Calculated properties

Mn solute at the CSL-matched Mo(110)‖Ru(0001) interface, replacing the most compressed Mo, coverage one solute atom per 1.05 nm², 15:16 matching of surface cells, rotation 24.7°, Ru strain 3% and 0.9% by r2SCAN (remark: not checked against measurements; an idealized interface, with no sites tried inside the Ru) → E_seg vs. substitutional solute in bulk Mo (E_seg < 0: segregation favored) -0.14 eV
reaction Rh(acac)(CO)2* + O* → Rh(acac)(CO)* + CO2* on Rh(100), acac: acetylacetonate by harmonic transition-state theory on rev-vdW-DF2 (remark: this method missed its lab check on barriers) → log10(kf/s⁻¹) at 200 °C, per site at unit coverages -4.7, log10(kf/s⁻¹) at 300 °C, per site at unit coverages -1.5, log10(kf/s⁻¹) at 400 °C, per site at unit coverages 0.8, log10 of the site-normalized backward rate constant in s⁻¹ at unit coverages, 300 °C 4.6
amorphous mixed oxide of indium, gallium and zinc in the atomic proportions 3:2:1, O atom (bonded to 2 In, 1 Ga and 1 Zn; 2.52 Å from the defect) at an O vacancy holding one H (charge -1; as H on metal; the missing O was bonded to 1 In, 2 Ga and 1 Zn; nearest metals Ga at 1.8 Å, In at 1.9 Å, Ga at 2.3 Å, Zn at 2.3 Å and Ga at 3.5 Å) by r2SCAN (remark: not checked against measurements; a learned potential made the glass; metals trap two of the electrons, and in HSE06 such forms are almost never as stable as charge +1; without the cell's charged background, about 0.2 eV higher per unit of positive charge; with the core hole its sign may differ) → O 1s XPS binding energy shift (initial-state approximation) referenced to the mean of all O sites in the defect-free film 0.28 eV, initial-state O 1s core-level binding energy shift relative to the same atom in the defect-free structure 0.13 eV
HCHO on (0001)-oriented ruthenium with a preadsorbed MeCp density of 1.9 × 10¹⁴ cm⁻², cell cross-section 1.59 nm^2 by RPBE//rev-vdW-DF2 (remark: the same calculation in rev-vdW-DF2 missed its lab check on clean surfaces) → energy of adsorption (negative = exothermic) -0.52 eV
β-gallia, complex formed by a vacant O site and substitutional Li on the Ga site, charge +2, spin 1, on the Ga site with 4 O at a mean 1.84 Å and the O site with 3 Ga at a mean 1.91 Å, about Cs symmetry, nucleus: O with 3 Ga at 1.86 to 2.02 Å, 2.5 Å from the atom with the most spin, mean of 2 alike by HSE06 → atomic p spin population ρp (PAW sphere) 0.138 electrons
adsorbate-free In2O3(111) in the bixbyite structure, Cl atom (in BCl2; bonded to B; one of 2 alike) of reacted BCl3 (split into BCl2 (on O) and Cl (on In)), adsorbed at a surface density of 0.56 × 10¹⁴ per cm² by HSE06 ΔSCF on r2SCAN+rVV10 geometries (remark: its lab check passed, but had no case like this; other products may be lower) → EB(Cl 2p3/2) (adsorbate-free surface E_vac = 0, calibrated to one experimental line) 204.94 eV
Si(100)-(2×1):Cl with one Cl per dimer Si atom, one impact of a neutral 25 eV Xe atom, normal incidence at 0 K, aimed 0.1 Å off the highest Si, the path missing an Cl 1.9 Å above the top by 0.75 Å and a top-level Si by 0.10 Å, z measured downward from the host's highest atom, negative above it by r2SCAN molecular dynamics (remark: one trajectory, not a mean) → instantaneous slab kinetic energy (t = 63.2 fs) 13.33 eV, instantaneous slab kinetic energy (t = 81.3 fs) 12.19 eV, instantaneous slab kinetic energy (t = 201.2 fs) 5.53 eV, instantaneous slab kinetic energy (t = 363.2 fs) 5.00 eV, instantaneous slab kinetic energy (t = 459.2 fs) 5.55 eV, instantaneous slab kinetic energy (t = 579.2 fs) 5.12 eV
silylated a-SiO2 (OSiMe3: 2.1 nm⁻², OH: 2.1 nm⁻²), etch step (*O)3Si(OH) + HF(g) + HF(g) → (*O)3SiF + HF(g) + H2O(g) (HF replacing OH, with a second HF as the proton's relay), at the Si atom initially coordinated to four O atoms at 1.60, 1.61, 1.62 and 1.65 Å, breaking the 1.62 Å bond, 1.45 nm² supercell by RPBE//r2SCAN+rVV10 (remark: r2SCAN+rVV10 missed its lab check on barriers; one patch of a glass that a learned potential made; one site of one small amorphous model) → reaction barrier measured from the adsorbed initial state 0.97 eV, saddle-point energy relative to the separated-reactant asymptote 0.66 eV, ΔE‡_rev (adsorbed products → TS) 0.64 eV, effective barrier (largest energy rise from an earlier to a later state along the pathway, including desorption) 0.97 eV
monoclinic HfO2(-111) hydroxylated to 2.3 terminal OH/nm² and 2.3 bridging OH/nm², reaction O-H* + InCp → O-In* + CpH (first ligand exchange), slab area 1.31 nm² per cell by r2SCAN+rVV10 (remark: other bonds change too) → length of the newly formed In–O bond in the product 2.20 angstrom
CHCHCHC_ads on iridium (100) by rev-vdW-DF2 → q_ads (Bader) -0.58 e, Δφ on adsorption at 1.19 nm² per adsorbate -0.63 eV, highest harmonic vibrational frequency of the adsorbate 3071 1/cm
gaseous MoCl2(PMe3), name: dichloro(trimethylphosphine)molybdenum by binary-encounter-Bethe (BEB) theory on G0W0 levels//ωB97X-D3(BJ) (remark: not checked against measurements) → maximum total ionisation cross section by electron impact 27.2 Å², electron energy at the ionization cross section maximum 66 eV
a single Mn adatom on Cu(110) under 1.5% of biaxial tension by transition-state theory on RPBE with r2SCAN+rVV10's prefactor (remark: not checked against measurements; the prefactor is assumed, and may be tenfold off; only a scale, as the barrier is under 3 kT) → kex per path, adatom ↔ surface atom (T = 400 °C) 1.5e+11 s⁻¹
amorphous Zr2Al2O7, reaction Zr-O + HCl → Zr-Cl + H-O of one molecule with one Zr-O bond, at one 2.17 Å bond picked as typical, with the attacked Zr bonded to 8 O, and the leaving O to 1 Al and 2 Zr at angles of 97° and 112° to the bond by r2SCAN+rVV10 (remark: this method missed its lab check on reaction energies; a learned potential made the glass; other bonds change too; the search is unsure in glasses with a metal; the molecule splits at another bond first; the attacked bond doesn't fully break) → reaction free energy (25 °C, 1 bar of each gas) 2.83 eV, reaction free energy (400 °C, 1 bar of each gas) 3.47 eV, reaction free energy (900 °C, 1 bar of each gas) 4.29 eV
normal Si-N bond near the interface of a nitrided SiO2 layer on the polar faces of 4H-SiC, 0.3 Å into the amorphous SiO2 from interface 1, the Si face, (0001), of 4H-SiC against nitrided SiO2, total charge 0, reaction: among the atoms of Si-N + HCl, a step that breaks Si-C and Cl-H and forms Si-Cl, Si-C and N-H by r2SCAN (remark: one path at one site in one model; not checked against measurements) → energy of the reaction-path end point relative to the neutral site and HCl at infinite separation 0.32 eV
O interstitial near the amorphous HfO2/amorphous Al2O3 interface, host a-Al2O3, depth from interface 1: 1.5 Å, bonded neighbors: 2 O at q = +2, 2 Al and 1 Hf at q = -2 by TASK (remark: one site in one model; shallow levels aren't counted) → energetically favored charge state with the Fermi level at the top of the valence band of amorphous HfO2 0.00 e, q at EF = E_CBM of amorphous HfO2 -2 e
one Ta adatom on freestanding perfect 1H-WSe2 monolayer with the in-plane lattice expanded by 4% biaxially by RPBE on r2SCAN+rVV10 geometries (remark: the same calculation in r2SCAN+rVV10 missed its lab check; may not be converged) → transition-state energy relative to the isolated atom, for passage through the sheet -0.59 eV
an extra Cl atom in amorphous Ru37Ta37N26, mean over cells, without zero-point energy by RPBE on rescaled r2SCAN geometries (remark: not checked against measurements; a most stable site has a host atom moved to another place, and a lower one may have been missed; an unconverged hop may be higher; a site's energy may be too low, if the glass itself settled; leaves out a cell with no converged saddle; for H in metallic glasses such barriers are mostly above the measured ones; a learned potential made the glass) → activation energy of the diffusion coefficient 3.21 eV
HfSiO4 (space group I41/amd), Sn on Hf's site, charge +1, spin 1/2, about C1 symmetry, nucleus: Si with 4 O at 1.60 to 1.66 Å, 1.66 Å from the atom with the most spin by HSE06 → spin-up minus spin-down electron count in the atom's Voronoi cell -0.006 electrons, s-projected spin magnetization within the atom's PAW sphere -0.003 electrons, atomic p spin population ρp (PAW sphere) -0.007 electrons
oxygen vacancy near the GeO2/Ge(001) interface, 1.9 Å into the amorphous GeO2 from interface 1, total charge 0, reaction: Ge-Ge + H2O → Ge-OH + H-Ge by HSE06 (remark: one path at one site in one model; may include a change elsewhere in the stack; more than one step, with one saddle converged; not checked against measurements) → forward barrier height 1.74 eV
rutile titania (space group P4_2/mnm), substitutional Mg on the Ti site, total magnetization (μB): 0 for q = 0, 1 for q = -1, metastable minimum for q = -1 by DD-r2SCAN (remark: the same atoms are lower as another defect; one charge is never the lowest (negative U); depends on the cell's size; from an extrapolated curve; such barriers missed their lab check, and real ones can be far lower) → classical barrier for electron capture at charge state 0 (configuration-coordinate diagram) 0.04 eV, Marcus-theory energy barrier to electron capture, initial charge 0 0.05 eV
6-atom antimony cluster on the (111) surface of aluminum, lowest in energy among the flat-lying isomers by r2SCAN+rVV10 → shortest Sb-Sb distance in the cluster 3.08 angstrom, d_min(Al_surf) 2.68 angstrom, net Hirshfeld spin moment of the cluster 0.0 Bohr magnetons, cluster–support adhesion energy, E_adh (gas-phase cluster fixed in the adsorbed geometry as reference, positive for binding) 12.13 eV
H-precovered GaN(0001), reaction B(C2H5)3(g) + H* → B(C2H5)2* + C2H6(g) (exchange with a surface group; the molecule's C atom bonds to the surface group's H atom, and the rest of the molecule stays on the surface) at a surface Ga atom, 0.75 ML H coverage, 1.05 nm² surface cell by transition-state theory on HSE06-D3(BJ)//r2SCAN+rVV10 (remark: not checked against measurements; a lower path may exist) → log₁₀ of the first-order rate constant for reaction from the adsorbed state, in s⁻¹, at 700 °C 3.7, log₁₀ of the first-order rate constant for reaction from the adsorbed state, in s⁻¹, at 900 °C 5.2, log₁₀ of the first-order rate constant for reaction from the adsorbed state, in s⁻¹, at 1100 °C 6.2
AlH(CH3)2* → AlH(CH3)* + CH3* on the (110) face of CoAl, Al/Co-terminated, with 6.6 CH3 nm⁻² preadsorbed, cell cross-section 0.91 nm^2 by harmonic transition-state theory on rev-vdW-DF2 (remark: this method missed its lab check on clean surfaces' barriers; the saddle has no imaginary mode on a rigid slab; the layer rearranges into a higher form than its reference, and a lower one may exist) → base-10 logarithm of the reaction probability per incident gas molecule at 300 °C, if not blocked by the layer -1.3
gaseous Zr(NH2)(NMe2)2, name: amidobis(dimethylamido)zirconium by binary-encounter-Bethe (BEB) theory on G0W0 levels//ωB97X-D3(BJ) (remark: not checked against measurements) → Maxwellian electron-impact ionization rate coefficient at Te = 2 eV 2.7e-15 m³/s, Maxwellian electron-impact ionization rate coefficient at Te = 3 eV 1.2e-14 m³/s, Maxwellian electron-impact ionization rate coefficient at Te = 5 eV 5.2e-14 m³/s, Maxwellian electron-impact ionization rate coefficient at Te = 10 eV 2.2e-13 m³/s